Formula, Space group, Method, Result
MgSn₃, Pm3̄m, r²SCAN, "unscreened plasma frequency 7.29 eV; vF,rms 12.3 ×10⁵ m/s; resistivity–mean free path product (ρλ) 12.0 ×10⁻¹⁶ Ω m²"
NbRu₆Al₅, Immm, r²SCAN, "unscreened plasma frequency 4.11 eV; vF,rms 3.69 ×10⁵ m/s; resistivity–mean free path product (ρλ) 12.2 ×10⁻¹⁶ Ω m²; minimum plasma energy ħω_p 3.38 eV; max. plasma freq. 4.52 eV; ρ0λ along the best axis 10.8 ×10⁻¹⁶ Ω m²"
Mg₂NbPt₉, P4/mmm, r²SCAN, "unscreened plasma frequency 4.00 eV; vF,rms 3.56 ×10⁵ m/s; resistivity–mean free path product (ρλ) 12.3 ×10⁻¹⁶ Ω m²; minimum plasma energy ħω_p 3.45 eV; max. plasma freq. 4.25 eV; ρ0λ along the best axis 10.9 ×10⁻¹⁶ Ω m²"
YTi₂Al₂₀, Fd3̄m, r²SCAN, "unscreened plasma frequency 2.93 eV; vF,rms 4.49 ×10⁵ m/s; resistivity–mean free path product (ρλ) 29.1 ×10⁻¹⁶ Ω m²"
Sr₂GaSnAs, P2₁/m, r2SCAN+rVV10, "unscreened plasma frequency 0.46 eV; vF,rms 2.76 ×10⁵ m/s; resistivity–mean free path product (ρλ) 737 ×10⁻¹⁶ Ω m²; minimum plasma energy ħω_p 0.25 eV; max. plasma freq. 0.69 eV; ρ0λ along the best axis 391 ×10⁻¹⁶ Ω m²"
Sr₃CaMg₃, Cmmm, r²SCAN, "unscreened plasma frequency 3.41 eV; vF,rms 4.73 ×10⁵ m/s; resistivity–mean free path product (ρλ) 21.3 ×10⁻¹⁶ Ω m²; minimum plasma energy ħω_p 3.38 eV; max. plasma freq. 3.45 eV; ρ0λ along the best axis 20.6 ×10⁻¹⁶ Ω m²"
BaTi₄Te₈, R3̄m, r2SCAN+rVV10, "unscreened plasma frequency 1.57 eV; vF,rms 2.28 ×10⁵ m/s; resistivity–mean free path product (ρλ) 54.9 ×10⁻¹⁶ Ω m²; minimum plasma energy ħω_p 0.28 eV; max. plasma freq. 1.92 eV; ρ0λ along the best axis 37.4 ×10⁻¹⁶ Ω m²"
Ca₃Pd₂As₄, C2/m, r²SCAN, "unscreened plasma frequency 2.49 eV; vF,rms 4.46 ×10⁵ m/s; resistivity–mean free path product (ρλ) 37.4 ×10⁻¹⁶ Ω m²; minimum plasma energy ħω_p 1.31 eV; max. plasma freq. 3.03 eV; ρ0λ along the best axis 27.6 ×10⁻¹⁶ Ω m²"
Hf₂GaGe, P2₁/m, r²SCAN, "unscreened plasma frequency 4.02 eV; vF,rms 5.76 ×10⁵ m/s; resistivity–mean free path product (ρλ) 17.9 ×10⁻¹⁶ Ω m²; minimum plasma energy ħω_p 3.03 eV; max. plasma freq. 5.27 eV; ρ0λ along the best axis 10.3 ×10⁻¹⁶ Ω m²"
HfPtSi, Pnma, r²SCAN, "unscreened plasma frequency 1.08 eV; vF,rms 3.53 ×10⁵ m/s; resistivity–mean free path product (ρλ) 158 ×10⁻¹⁶ Ω m²; minimum plasma energy ħω_p 0.94 eV; max. plasma freq. 1.31 eV; ρ0λ along the best axis 112 ×10⁻¹⁶ Ω m²"
BaPt₂Si₄, I4/mmm, r²SCAN, "unscreened plasma frequency 4.42 eV; vF,rms 5.87 ×10⁵ m/s; resistivity–mean free path product (ρλ) 15.9 ×10⁻¹⁶ Ω m²; minimum plasma energy ħω_p 4.31 eV; max. plasma freq. 4.63 eV; ρ0λ along the best axis 14.1 ×10⁻¹⁶ Ω m²"
Mg₄IrGe, C2/c, r²SCAN, "unscreened plasma frequency 3.00 eV; vF,rms 3.59 ×10⁵ m/s; resistivity–mean free path product (ρλ) 21.3 ×10⁻¹⁶ Ω m²; minimum plasma energy ħω_p 2.69 eV; max. plasma freq. 3.21 eV; ρ0λ along the best axis 19.8 ×10⁻¹⁶ Ω m²"
ScCuZn₁₁, C2/m, r²SCAN, "unscreened plasma frequency 5.54 eV; vF,rms 8.45 ×10⁵ m/s; resistivity–mean free path product (ρλ) 14.2 ×10⁻¹⁶ Ω m²; minimum plasma energy ħω_p 4.95 eV; max. plasma freq. 6.46 eV; ρ0λ along the best axis 11.0 ×10⁻¹⁶ Ω m²"
Pd₅Bi₂, Cccm, r²SCAN, "unscreened plasma frequency 3.54 eV; vF,rms 4.23 ×10⁵ m/s; resistivity–mean free path product (ρλ) 17.7 ×10⁻¹⁶ Ω m²; minimum plasma energy ħω_p 3.02 eV; max. plasma freq. 4.06 eV; ρ0λ along the best axis 13.9 ×10⁻¹⁶ Ω m²"
Y2MgSn9, P4/mmm, r²SCAN, "unscreened plasma frequency 5.26 eV; vF,rms 8.15 ×10⁵ m/s; resistivity–mean free path product (ρλ) 15.6 ×10⁻¹⁶ Ω m²; minimum plasma energy ħω_p 5.25 eV; max. plasma freq. 5.26 eV; ρ0λ along the best axis 15.6 ×10⁻¹⁶ Ω m²"
Na4CuPu3S8, R-3m, r²SCAN, "unscreened plasma frequency 0.60 eV; vF,rms 0.64 ×10⁵ m/s; resistivity–mean free path product (ρλ) 93.8 ×10⁻¹⁶ Ω m²; minimum plasma energy ħω_p 0.40 eV; max. plasma freq. 0.68 eV; ρ0λ along the best axis 74.3 ×10⁻¹⁶ Ω m²"
Ca₂CuZn, R3m, r2SCAN+rVV10, "unscreened plasma frequency 4.96 eV; vF,rms 6.66 ×10⁵ m/s; resistivity–mean free path product (ρλ) 14.3 ×10⁻¹⁶ Ω m²; minimum plasma energy ħω_p 4.69 eV; max. plasma freq. 5.09 eV; ρ0λ along the best axis 13.7 ×10⁻¹⁶ Ω m²"
FeNi, Cm, r²SCAN, "unscreened plasma frequency 6.12 eV; vF,rms 4.72 ×10⁵ m/s; resistivity–mean free path product (ρλ) 9.11 ×10⁻¹⁶ Ω m²; minimum plasma energy ħω_p 5.58 eV; max. plasma freq. 6.90 eV; ρ0λ along the best axis 6.15 ×10⁻¹⁶ Ω m²"
Y₂MgNi₃Ge₄, P4̄m2, r²SCAN, "unscreened plasma frequency 4.48 eV; vF,rms 6.00 ×10⁵ m/s; resistivity–mean free path product (ρλ) 15.1 ×10⁻¹⁶ Ω m²; minimum plasma energy ħω_p 2.95 eV; max. plasma freq. 5.07 eV; ρ0λ along the best axis 11.8 ×10⁻¹⁶ Ω m²"
Ba₂Mg₂Zn, C2/c, r²SCAN, "unscreened plasma frequency 1.99 eV; vF,rms 2.61 ×10⁵ m/s; resistivity–mean free path product (ρλ) 35.6 ×10⁻¹⁶ Ω m²; minimum plasma energy ħω_p 1.64 eV; max. plasma freq. 2.52 eV; ρ0λ along the best axis 23.7 ×10⁻¹⁶ Ω m²"
La₃AgAu₃, Imm2, r²SCAN, "unscreened plasma frequency 3.25 eV; vF,rms 4.02 ×10⁵ m/s; resistivity–mean free path product (ρλ) 20.3 ×10⁻¹⁶ Ω m²; minimum plasma energy ħω_p 2.41 eV; max. plasma freq. 3.70 eV; ρ0λ along the best axis 16.1 ×10⁻¹⁶ Ω m²"
Sr2Rh2ZnIn, Ibam, r²SCAN, "unscreened plasma frequency 3.53 eV; vF,rms 5.56 ×10⁵ m/s; resistivity–mean free path product (ρλ) 23.8 ×10⁻¹⁶ Ω m²; minimum plasma energy ħω_p 2.02 eV; max. plasma freq. 4.09 eV; ρ0λ along the best axis 18.4 ×10⁻¹⁶ Ω m²"
VSiP, C2/m, r²SCAN, "unscreened plasma frequency 2.39 eV; vF,rms 3.79 ×10⁵ m/s; resistivity–mean free path product (ρλ) 37.2 ×10⁻¹⁶ Ω m²; minimum plasma energy ħω_p 2.20 eV; max. plasma freq. 2.61 eV; ρ0λ along the best axis 33.4 ×10⁻¹⁶ Ω m²"
Ca2Ni4AlGe3, P-4m2, r²SCAN, "unscreened plasma frequency 4.59 eV; vF,rms 4.72 ×10⁵ m/s; resistivity–mean free path product (ρλ) 11.3 ×10⁻¹⁶ Ω m²; minimum plasma energy ħω_p 3.70 eV; max. plasma freq. 4.98 eV; ρ0λ along the best axis 9.29 ×10⁻¹⁶ Ω m²"